1. ZrTiS2Se2, nanosheet: DFT (PBEsol) work function Φ 5.57 eV